Simulation summary

Task: estimate the PBE+D3(BJ) result for a two-dimensional structure of ordered WS1.5Se0.5 in Pm (1 layer) (remark: doubtful).
Answer: ionization potential 5.28 eV

Task: estimate the DFT (LDA) result for cadmium gallium tin oxide (Cd3Ga2SnO8) in Cm.
Answer: formation energy -1.76 eV/atom

Q: What does DFT-PBEsol give for the (110) facet of titanium molybdenum nitride (TiMoN) in Imma (7.4 Å film)?
A: The mean distance to the nearest neighbour is 1.980 Å, the distance between the film's outermost nuclei is 5.995 Å and the shortest distance between two atoms is 1.854 Å.

Task: estimate the PET-OMAD-S (machine-learned potential) result for Hg_La (q = 0) in intermetallic LaHg2 in P6/mmm (36-atom cell, Hg-rich).
Answer: formation energy -0.15 eV

Task: estimate the DFT-PBE result for CoPdGeSi in P4mm.
Answer: formation energy -0.28 eV/atom

Q: What does DFT-PBE give for a sheet of Zr4Te3SSe4?
A: The formation energy is -1.20 eV/atom.

Task: estimate the DFT-PBE result for the (100) surface of PdNiGeSi in Pmn21 (5.2 Å film).
Answer: mean distance to the nearest neighbour 2.333 Å, distance between the film's outermost nuclei 3.463 Å and shortest distance between two atoms 2.261 Å

Task: estimate the vdW-DF-C09 result for NbWS4 in P-6m2.
Answer: density of states within about 0.4 eV of the Fermi level 0.362 states/eV per atom

Task: estimate the DFT-PBEsol result for B_C (site 2 of 2) in Si3CGe2 in Cm (16.7% B).
Answer: lattice constant a 12.21 Å, lattice constant b 3.588 Å, lattice constant c 10.39 Å, mean distance from the doped site to its 4 nearest neighbours 2.070 Å and change in volume per atom 0.744 %

Q: What does DFT-PBEsol give for a neutral Ca vacancy in anhydrite (CaSO4) in Cmcm (48-atom cell)?
A: The net spin moment of the cell is 1.999 μB and the largest spin moment on one atom is 0.108 μB.

Q: What does DFT-PBEsol give for Ge-IV (110) (7.4 Å film, hydrogen-capped)?
A: The ionization potential is 4.45 eV.

Task: estimate the DFT-PBEsol result for the (010) surface of Na2PbO2 in P212121 (6.8 Å film).
Answer: surface energy 0.92 J/m2